First-principles data

When clean TiN(100) with adsorbed W(CO)₆ (coverage 0.86 per nm², intact) is calculated with vdW-DF2 (remark: the same calculation in r2SCAN+rVV10 missed its lab check), the E_ads (negative for stable adsorption) is -0.86 eV.